Within r²SCAN, CuTaO<sub>3</sub>F (space group No. 2) is found to have an electron effective mass at 7° from the c axis of 7.8 m_e and a m<sub>n</sub>* at 7° to the bc-plane normal of 14 m_e.
KCuZrTe2Se (space group Cmcm) was studied in r2SCAN+rVV10, where its unsigned quadrupole coupling constant (QCC) of Cu equals 9.94 MHz, its highest Cu NQR frequency equals 5.46 MHz, its V<sub>zz</sub> at the Zr nucleus equals -2.97 ×10²¹ V/m², its quadrupole asymmetry parameter for zirconium equals 0.27, its unsigned quadrupole coupling constant (QCC) of Zr equals 12.6 MHz and its highest Zr NQR frequency equals 3.74 MHz.